Within r2SCAN, monoclinic Rb₂BaP₂O₆ (C2/m) is found to have a r2SCAN band gap without spin-orbit coupling of 5.16 eV.
Within r2SCAN, triclinic C₁₂H₁₃ClN₂OS (P1̄) is found to have a r2SCAN band gap without spin-orbit coupling of 3.33 eV.
Within r2SCAN, tetragonal CsRb₂CuO₂ (cesium rubidium copper oxide) (I4/mmm) is found to have a r2SCAN band gap without spin-orbit coupling of 1.72 eV.
tetragonal Li₂GaBS₄ (I4̄) was studied in r2SCAN, where its r2SCAN band gap without spin-orbit coupling equals 3.45 eV.
Within r2SCAN, monoclinic C₁₂H₁₆N₂O₆S₂ (P2₁/c) is found to have a r2SCAN band gap without spin-orbit coupling of 3.14 eV.
trigonal SrCd(SO₄)₂ (P3̄) was studied in r2SCAN, where its r2SCAN band gap without spin-orbit coupling equals 5.14 eV.
C2H8N4O4S2 (P-1) was studied in r2SCAN, where its r2SCAN band gap without spin-orbit coupling equals 3.16 eV.
triclinic Na₄(O₂)F₆ (P1̄) was studied in r2SCAN, where its r2SCAN band gap without spin-orbit coupling equals 0.52 eV.
Within r2SCAN, monoclinic K₃NaHf₂S₆ (potassium sodium hafnium sulfide) (C2/m) is found to have a r2SCAN band gap without spin-orbit coupling of 2.64 eV.
monoclinic Rb₃TlO₃ (rubidium thallium oxide) (C2/m) was studied in r2SCAN, where its r2SCAN band gap without spin-orbit coupling equals 1.86 eV.
Within r2SCAN, gamma-triphosphorus pentanitride is found to have a r2SCAN band gap without spin-orbit coupling of 3.22 eV. Experiment gives P3N5 (amorphous) an optical gap of 5.1 eV (film, approximate value).
monoclinic C₈H₇FO₂ (P2₁/c) was studied in r2SCAN, where its r2SCAN band gap without spin-orbit coupling equals 2.69 eV.